1. antiferroelectric PbZrO$_3$, Ru incorporated on the Zr sublattice: DFT-r2SCAN distance from the Ru atom to its nearest neighbour, O (charge +1) 1.93 Å, displacement of the Ru atom from the lattice site (charge +1) 0.06 Å, distance from the Ru atom to its nearest neighbour, O (charge 0) 1.94 Å, displacement of the Ru atom from the lattice site (charge 0) 0.06 Å, distance from the Ru atom to its nearest neighbour, O (charge -1) 2.05 Å, displacement of the Ru atom from the lattice site (charge -1) 0.07 Å